Simulation summary

When a surface Co atom (bonded to 7 Si, and to Se of the adsorbate; 0.4 Å below the adsorbate-free surface's top heavy atom) beside intact adsorbed H2Se on bare CoSi2(111), ending in a Si-Co-Si trilayer (coverage 0.91 per nm²) is calculated with PBEsol ΔSCF on r²SCAN+rVV10 geometries (remark: its lab check passed, but had no case like this; at best metastable, as a reacted form is lower), the XPS chemical shift of Co 2p3/2 from the substrate component is -0.18 eV.

We ran RPBE ΔSCF on r²SCAN+rVV10 geometries on a surface Co atom (bonded to 9 Co, and to Cl of the adsorbate; 0.1 Å above the adsorbate-free surface's top heavy atom; one of 5 alike) beside the adsorbed product of the step MoO2Cl* → MoO2* + Cl* (earlier: MoO2Cl2 dissociates at its bond to Cl) on adsorbate-free Co (0001) facet (adsorbed at an areal density of 1.19/nm²) (remark: its lab check passed, but had no case like this; the product may have lower forms; about the mean of a spin-split line) and found that its XPS chemical shift of Co 2p3/2 from the substrate component is -0.18 eV.